Within r²SCAN+rVV10, Mg₃P₁₆Te₃ (No. 31) is found to have a volumetric mass density of 2.94 g/cm³, an energy relative to competing phases of 53 meV per atom and an E_coh of 3.40 eV/atom.
Re3H (R-3c) was studied in DFT-r2SCAN, where its volumetric mass density equals 20.30 g/cm³ and its Fermi-level density of states equals 0.42 per eV per atom.
La8Pt3Te5 (R-3m) was studied in DFT-r2SCAN, where its volumetric mass density equals 7.54 g/cm³, its energy relative to competing phases equals 21 meV per atom, its E_coh equals 5.35 eV/atom and its Fermi-level density of states equals 0.70 per eV per atom.
VMnKO₄ (No. 148) was studied in r²SCAN+U, where its volumetric mass density equals 3.11 g/cm³ and its energy relative to competing phases equals -25 meV per atom.
CsAu3 (R-3m) was studied in rev-vdW-DF2, where its volumetric mass density equals 9.72 g/cm³, its energy relative to competing phases equals 15 meV per atom and its Fermi-level density of states equals 0.29 per eV per atom.
PdK₂P₂ (No. 63) was studied in r²SCAN+rVV10, where its volumetric mass density equals 3.10 g/cm³, its energy relative to competing phases equals 214 meV per atom, its E_coh equals 3.09 eV/atom and its Fermi-level density of states equals 0.38 per eV per atom. As measured, it has a density of 3.142 g/cm³ (K2PdAs2 type, X-ray).
W₃Zn₂O₈ (No. 160) was studied in r²SCAN+U, where its volumetric mass density equals 8.98 g/cm³.
Within r²SCAN+rVV10, Na₃Se₄ (No. 6) is found to have a volumetric mass density of 3.61 g/cm³, an energy relative to competing phases of 32 meV per atom and an E_coh of 2.86 eV/atom.